{"compound": "VS₂", "space_group": "#136", "system": "+2.25% [001]/[110] shear strain", "method": "r²SCAN", "calculated band gap [eV]": 0.00}
{"compound": "ThSeF₂", "space_group": "#59", "method": "r²SCAN", "atomic volume [Å^3/atom]": 17.4}
{"compound": "ordered Na₂AuI₂.₅Cl₀.₅", "space_group": "#12", "method": "GGA-PBEsol", "heat of formation [eV/atom]": -0.94}
{"compound": "Na₆PO₅Br", "space_group": "#216", "method": "GGA-PBEsol", "Voigt-Reuss-Hill Poisson ratio ν_VRH": 0.337, "polycrystalline longitudinal elastic wave velocity v_l [km/s]": 4.918, "polycrystalline shear wave velocity [km/s]": 2.438, "θ_D from the mean sound velocity [K]": 323.1}